formula & symmetry & functional & remark & highest optical phonon frequency at Γ [1/cm] \\
\hline
rhombohedral MgAl7 & R-3m & MEAM (force field) & without LO-TO splitting & 322 \\
rhombohedral BaHfCCl & R3m & PET-OMat-S (machine-learned potential) & without LO-TO splitting & 501 \\
rhombohedral GeSb2Se2Te2 & R-3m & MACE-MPA-0 (machine-learned potential) & without LO-TO splitting & 163 \\
rhombohedral CdCuSe2 & R3m & MACE-MPA-0 (machine-learned potential) & without LO-TO splitting & 171 \\
tetragonal HfCoNiSi2 & I-4m2 & PET-OMat-S (machine-learned potential) & without LO-TO splitting & 508 \\
tetragonal Zn5S2Se2Te & I-4m2 & AM05 & without LO-TO splitting & 309 \\
rhombohedral InSbSe3 & R3m & PET-MAD-S 1.6+D3(BJ) (machine-learned potential) & without LO-TO splitting & 214 \\
HfNbC2 & Pmmn & SevenNet-l3i5 (machine-learned potential) & without LO-TO splitting & 650 \\
monoclinic Co4HfZrSi4 & C2/m & PET-OMat-S (machine-learned potential) & without LO-TO splitting & 498 \\
β-tin(IV) nitride & P6_3/m & DFT-PBEsol & without LO-TO splitting & 770 \\
CsRbI2 & R-3m & DFT-PBE & without LO-TO splitting & 71 \\
Tl3Cl2I & P-6m2 & MACE-MPA-0 (machine-learned potential) & without LO-TO splitting & 176 \\
orthorhombic CdAl2 & Immm & DFT-PBEsol & without LO-TO splitting & 245 \\
orthorhombic TiCrSi2 & Imm2 & MACE-MPA-0 (machine-learned potential) & without LO-TO splitting & 337 \\
MgFeF4 & Cmmm & DFT-PBEsol & without LO-TO splitting & 502 \\
TiPdSi2 & P21/m & PET-OMAD-S (machine-learned potential) & doubtful: it relaxed to a cell whose proportions differ from the given one's by over 8%; without LO-TO splitting & 432 \\